Computed values

Si: silicon with 2 B added and 4 Si removed, in charge state −1, structure 2d96b4 / PBEsol / energy referenced to the starting point 0.54 eV
(1 N + 1 O + 2 H)/TiN(001) system in configuration 322842 / DFT-r2SCAN / energy referenced to the starting point -5.76 eV
HfO2: monoclinic HfO2 with 1 Si and 2 H added, and 1 Hf and 1 O removed, in charge state −2, structure 8388d7 / PBEsol / energy referenced to the starting point -0.48 eV
SiO2: α-quartz with 1 B added, and 1 O and 1 Si removed, in charge state −1, structure 1a5f15 / DFT-r2SCAN / energy referenced to the starting point -4.38 eV
MgO: MgO with 2 B and 1 H added, and 2 Mg removed, in charge state +1, structure 811c67 / PBEsol / energy referenced to the starting point 0.70 eV
SiC: 4H-SiC with 3 C, 1 P and 1 H added, and 1 Si removed, in charge state +1, structure 0d585f / DFT-r2SCAN / energy referenced to the starting point -0.86 eV
GaN: GaN with 1 F, 1 N and 1 Si added, and 1 Ga removed, structure 79db79 / PBEsol / energy referenced to the starting point -0.58 eV
Cu: the Cu(100) surface with 2 Cu and 1 Si added, structure 1efc69 / PBEsol / energy referenced to the starting point -0.69 eV
MoSe2: monolayer MoSe2 with 3 H added and 2 Se removed, structure 7c6d55 / PBEsol / energy referenced to the starting point -2.83 eV